Computed values

ZnFeCrO₄ spinel [Imma] | r²SCAN+U | magnetic polarization J 0.32 T
As1 Co1 V6 [Pm3̄] | r²SCAN | magnetic polarization J 0.26 T | DOS spin polarization at EF 38 %
Ba1 Br1 P1 Yb1 [R3m] | r²SCAN+rVV10 | magnetic polarization J 0.007 T | DOS spin polarization at EF -80 %
Ag3 Cl8 Na4 [C2/m] | r²SCAN | magnetic polarization J 0.011 T | DOS spin polarization at EF -55 %
Ag1 Cu2 F8 Sn1 [C2/m] | r²SCAN+U | magnetic polarization J 0.069 T | DOS spin polarization at EF -100 %
Gd7 O26 Ti8 [P1] | r²SCAN+U | magnetic polarization J 0.17 T
Co1 Cr1 Ni1 O4 [P4₁22] | r²SCAN+U | magnetic polarization J 0.17 T
pyrochlore iridate Eu₂Ir₂O₇ | r²SCAN | magnetic polarization J 1.10 T | DOS spin polarization at EF 78 %
Am9 O16 [P1̄] | r²SCAN | magnetic polarization J 1.58 T | DOS spin polarization at EF 100 %
Cl6 Cr1 Tl1 Y1 [C2] | r²SCAN+U+rVV10 | magnetic polarization J 0.18 T
As2 Cs2 K1 Mn1 [Ibam] | r²SCAN+rVV10 | magnetic polarization J 0.23 T | DOS spin polarization at EF 100 %
Co5 La12 Rh1 [C2/m] | r²SCAN+rVV10 | magnetic polarization J 0.021 T | DOS spin polarization at EF 9 %
Ba5 Co4 O21 Y8 [I4/m] | r²SCAN+U | magnetic polarization J 0.26 T
F1 Mn3 O5 [C2/m] | r²SCAN+U | magnetic polarization J 1.32 T | DOS spin polarization at EF 100 %
C6H8FeN8O2S2 [C2/c] | r²SCAN+rVV10 | magnetic polarization J 0.16 T
Hf3 Mn1 Sc3 Te2 [P6̄2m] | r²SCAN | magnetic polarization J 0.19 T | DOS spin polarization at EF 3 %
Fe2 Mn4 P3 [Amm2] | r²SCAN | magnetic polarization J 1.21 T | DOS spin polarization at EF 3 %
Br6 Tl3 Zr1 [P2₁/c] | r²SCAN+rVV10 | magnetic polarization J 0.035 T
C₂₈H₂₂CuN₈O₆ [P1̄] | r²SCAN+rVV10 | magnetic polarization J 0.019 T
O9 Sc1 Sr3 Ti2 [P3̄m1] | r²SCAN | magnetic polarization J 0.062 T | DOS spin polarization at EF -73 %
Ca2 Mn1 O6 Sc1 [P2₁/c] | r²SCAN+U | magnetic polarization J 0.20 T | DOS spin polarization at EF 100 %
Am3 O16 Sr1 V4 [P4̄m2] | r²SCAN | magnetic polarization J 0.19 T | DOS spin polarization at EF 1 %
C₁₂H₈Br₂N₄Ni [Pnnm] | r²SCAN+rVV10 | magnetic polarization J 0.067 T
Au2 Bi2 Ca1 Eu1 [P3m1] | r²SCAN+rVV10 | magnetic polarization J 0.52 T | DOS spin polarization at EF 39 %
Cr1 Mn2 Si1 [Fm3̄m] | r²SCAN | magnetic polarization J 0.84 T | DOS spin polarization at EF -58 %
Fe5Ni6Ga [Immm] | r²SCAN | magnetic polarization J 1.56 T | DOS spin polarization at EF -48 %
CsEuZnS3 [Cmcm] | r²SCAN+rVV10 | magnetic polarization J 0.42 T | DOS spin polarization at EF 100 %
Ba8 Ca1 [I4/mmm] | r²SCAN | magnetic polarization J 0.003 T | DOS spin polarization at EF 60 %
Ca1 Mg2 Np1 O6 [R3] | r²SCAN | magnetic polarization J 0.094 T
Co9 V2 W1 [R3m] | r²SCAN | magnetic polarization J 0.42 T | DOS spin polarization at EF -82 %
Ir2 Sr1 Zn1 [R3̄m] | r²SCAN | magnetic polarization J 0.024 T | DOS spin polarization at EF -24 %
Cu1 Ni2 Sc5 [I4/mcm] | r²SCAN | magnetic polarization J 0.051 T | DOS spin polarization at EF 12 %